subsurface C_i in Pd(100), 1.6 carbon atoms per nm², in the most stable of the sites lying 2.15 to 4.3 Å under the surface; BEEF-vdW on rescaled rev-vdW-DF2 geometries (remark: the same calculation in rev-vdW-DF2 missed its lab check on pure metals); E_abs (C reference: CH4(g) − 2 H2(g), exothermic if < 0) 1.61 eV; energy relative to adsorbed C 0.49 eV
subsurface H_i in Rh(111), H coverage of 1.8 atoms/nm², most favorable site at most 2.15 Å beneath the surface; rev-vdW-DF2 (remark: this method missed its lab check on pure metals); absorption energy of H relative to ½ H2(g) (negative = exothermic) 0.23 eV; energy relative to adsorbed H 0.76 eV
subsurface interstitial N under the Si-terminated hexagonal MoSi2(10-11) surface, 1.4 nitrogen atoms per nm², in the most stable of the sites lying 2.15 to 4.3 Å under the surface; RPBE on rescaled rev-vdW-DF2 geometries (remark: the same calculation in rev-vdW-DF2 missed its lab check on pure metals); absorption energy of N relative to NH3(g) − 3/2 H2(g) (negative = exothermic) 3.29 eV; energy relative to adsorbed N 2.57 eV
subsurface interstitial O under the Ir(111) surface, 1.7 O atoms/nm², most stable site up to 2.15 Å deep; rev-vdW-DF2 (remark: this method missed its lab check on pure metals); E_abs (O reference: H2O(g) − H2(g), exothermic if < 0) 3.40 eV; energy relative to adsorbed O 2.96 eV